wurtzite AlN (P63mc), Sc on Al's site next to Zr on Al's site, charge -1, spin 1, about Cs symmetry, nucleus: Al with 4 N at 1.87 to 1.88 Å, 2.89 Å from the atom with the most spin, mean of 2 alike / DD-PBE0 on HSE06 geometries / quadrupole coupling eQVzz/h of ²⁷Al -3.03 MHz / net spin on the atom (in its Voronoi cell) 0.057 electrons
sapphire (alumina), complex of aluminum-site hafnium and an aluminum vacancy defect (Hf_Al–Vac_Al), charge -3, spin 1/2, about C1 symmetry, nucleus: Al with 6 O at 1.81 to 2.03 Å, 3.57 Å from the atom with the most spin / PBEsol on HSE06 geometries (remark: the sign means little, as η is near 1) / quadrupole coupling eQVzz/h of ²⁷Al -4.49 MHz